Calculated properties

Within HSE06, Au3TeSe3Br in R3m, rhombohedral is found to have a computed band gap of 1.36 eV. Within rev-vdW-DF2, the molybdenum tin sulfide MoSnS4 in Pmmn, orthorhombic is found to have a computed band gap of 0.00 eV. Ca2PtAu in Amm2 (+2.4% uniaxial strain along [100]) was studied in HSE06, where its computed band gap equals 0.00 eV. Ca2Li2STeF2 in P4mm, tetragonal was studied in r²SCAN+rVV10, where its computed band gap equals 2.36 eV. Within vdW-DF, NbTeSe in P-3m1, trigonal is found to have a computed band gap of 0.00 eV. Within LDA, La4PTe2S in P2/m, monoclinic is found to have a computed band gap of 0.00 eV. Within HSE06, Au8Ag3 intermetallic in C2/m, monoclinic is found to have a computed band gap of 0.00 eV. Within LDA, Pd2AgSn6 intermetallic in C2/m, monoclinic is found to have a computed band gap of 0.00 eV.